DFT results

La-Y-Pd-In compound LaYPd$_{2}$In$_{4}$ in Amm2; r²SCAN; absorption cross section per unit volume of a small sphere in water from 400 to 700 nm 17 μm²/μm³; absorption cross section per unit volume of a small sphere in water from 700 to 1350 nm 5.6 μm²/μm³
lanthanum rhodium sulfide (La$_{5}$RhS$_{4}$) in I4/mmm; r2SCAN+rVV10; absorption cross section per unit volume of a small sphere in water from 400 to 700 nm 25 μm²/μm³; absorption cross section per unit volume of a small sphere in water from 700 to 1350 nm 14 μm²/μm³
Na3AuGe4 in Pmmn; r²SCAN; absorption cross section per unit volume of a small sphere in water from 400 to 700 nm 12 μm²/μm³; absorption cross section per unit volume of a small sphere in water from 700 to 1350 nm 4.4 μm²/μm³
La-Ni-Zn-Al compound La$_{2}$Ni$_{2}$Zn$_{3}$Al in Cm; r²SCAN; absorption cross section per unit volume of a small sphere in water from 400 to 700 nm 14 μm²/μm³; absorption cross section per unit volume of a small sphere in water from 700 to 1350 nm 5.5 μm²/μm³
BaPt4In4 in P42/nmc; r²SCAN; absorption cross section per unit volume of a small sphere in water from 400 to 700 nm 24 μm²/μm³; absorption cross section per unit volume of a small sphere in water from 700 to 1350 nm 4.6 μm²/μm³
Ti-Rh-Pd compound Ti$_{2}$RhPd$_{2}$ in Cmcm; r²SCAN; absorption cross section per unit volume of a small sphere in water from 400 to 700 nm 7.3 μm²/μm³; absorption cross section per unit volume of a small sphere in water from 700 to 1350 nm 6.5 μm²/μm³
Mg-Ag-Al compound MgAg$_{2}$Al in Fm$\bar{3}$m; r²SCAN; absorption cross section per unit volume of a small sphere in water from 400 to 700 nm 9.3 μm²/μm³; absorption cross section per unit volume of a small sphere in water from 700 to 1350 nm 7.5 μm²/μm³
SrCaAgSi3 in Fmmm; r²SCAN; absorption cross section per unit volume of a small sphere in water from 400 to 700 nm 9.9 μm²/μm³; absorption cross section per unit volume of a small sphere in water from 700 to 1350 nm 6.0 μm²/μm³